Q: What does r²SCAN, harmonic give for La2Ir4ZnGe3 (P-4m2, No. 115)?
A: The top of the phonon spectrum by r2SCAN is 267 cm⁻¹, the lowest phonon among the waves that double the cell (negative if imaginary) by r2SCAN is 15 cm⁻¹, the ratio of the lowest phonon gap's upper edge to its lower (1 if there is no gap) by r2SCAN is 1.17, the root-mean-square displacement of Ge along one axis at 0 K by r2SCAN is 0.0391 Å, the mean frequency of Ge's vibrations by r2SCAN is 192 cm⁻¹ and the mean force constant of Ge by r2SCAN is 171 N/m.

Task: estimate the r²SCAN, harmonic result for Zn3InAlO6 (R3m, No. 160).
Answer: top of the phonon spectrum by r2SCAN 743 cm⁻¹, lowest phonon among the waves that double the cell (negative if imaginary) by r2SCAN 32 cm⁻¹, ratio of the lowest phonon gap's upper edge to its lower (1 if there is no gap) by r2SCAN 1, root-mean-square displacement of In along one axis at 0 K by r2SCAN 0.0328 Å, mean frequency of In's vibrations by r2SCAN 179 cm⁻¹ and mean force constant of In by r2SCAN 284 N/m